When TiGeO4 in I-4m2 (+2.4% biaxial strain in the (001) plane) is calculated with rev-vdW-DF2 (remark: doubtful), the mean electron effective mass is 1.01 electron masses. When YAgS<sub>2</sub> in P3m1 is calculated with DFT (LDA) (remark: doubtful), the mean electron effective mass is 0.28 electron masses. When InAl<sub>5</sub>As<sub>3</sub>Sb<sub>3</sub> in P3m1 is calculated with DFT (r2SCAN), the mean electron effective mass is 0.12 electron masses. We ran DFT-PBEsol on ordered Rb<sub>2</sub>Te<sub>0.5</sub>Se<sub>0.5</sub> in P4/mmm and found that its mean electron effective mass is 0.30 electron masses. When Ga<sub>2</sub>Ge<sub>2</sub>O<sub>7</sub> in Fd-3m is calculated with DFT-PBEsol, the mean electron effective mass is 0.19 electron masses. We ran hybrid DFT (HSE06) on AgAlGeSe<sub>3</sub>S in P1 and found that its mean electron effective mass is 0.23 electron masses. We ran DFT (r2SCAN) on Cd2SnGeP4 in I-4 and found that its mean electron effective mass is 0.09 electron masses. We ran r2SCAN+D3(BJ)-ATM+SOC on ordered Fr<sub>2</sub>Se<sub>0.5</sub>S<sub>2.5</sub> in Cm and found that its mean electron effective mass is 0.64 electron masses. We ran vdW-DF on CaZnSi<sub>2</sub>N<sub>4</sub> in I-4 and found that its mean electron effective mass is 0.36 electron masses. We ran MVS on KAgTe in P6<sub>3</sub>/mmc and found that its mean electron effective mass is 0.19 electron masses. We ran DFT (LDA) on Al4P2AsSb in R3m (remark: doubtful: the gap is so narrow that the bands may be inverted) and found that its mean electron effective mass is 0.34 electron masses. We ran DFT (r2SCAN) on ordered Na<sub>0.5</sub>Li<sub>0.5</sub>TaS<sub>2</sub> in P-3m1 and found that its mean electron effective mass is 0.53 electron masses. When BeZn<sub>3</sub>O<sub>4</sub> in P-4m2 is calculated with DFT (r2SCAN), the mean electron effective mass is 0.27 electron masses. When In2Ga4AlSb7 in Imm2 is calculated with r2SCAN+rVV10, the mean electron effective mass is 0.03 electron masses. When LiZnAsO<sub>4</sub> in I-4 is calculated with TASK, the mean electron effective mass is 0.56 electron masses. When ordered Ge<sub>2</sub>Te<sub>0.5</sub>Se<sub>0.5</sub>S<sub>2</sub> in P1 is calculated with DFT-PBEsol, the mean electron effective mass is 0.82 electron masses. We ran r2SCAN+D4 on LiLa<sub>2</sub>CuO<sub>2</sub>S<sub>2</sub> in P-4m2 (remark: doubtful) and found that its mean electron effective mass is 0.67 electron masses. When B2NP in Pmc21 is calculated with GFN1-xTB (tight binding), the mean electron effective mass is 2.10 electron masses. We ran TPSS on ordered IrAsTe<sub>0.75</sub>Se<sub>0.25</sub> in R3 (remark: doubtful) and found that its mean electron effective mass is 0.38 electron masses. We ran r2SCAN+rVV10 on ordered PbZnS<sub>1.5</sub>Te<sub>0.5</sub> in Pm and found that its mean electron effective mass is 0.46 electron masses. When ordered FrMnBr<sub>0.5</sub>Cl<sub>2.5</sub> in Amm2 is calculated with r2SCAN+rVV10 (remark: not the ground state), the mean electron effective mass is 1.56 electron masses. When Pb<sub>3</sub>Zn<sub>3</sub>Se<sub>5</sub>Te in P3m1 is calculated with DFT-PBEsol, the mean electron effective mass is 0.74 electron masses. We ran BLYP on Mg3Ta2O8 in R-3m and found that its mean electron effective mass is 0.47 electron masses. When Cu2ZnSiS3Te in Cm is calculated with HISS, the mean electron effective mass is 0.26 electron masses.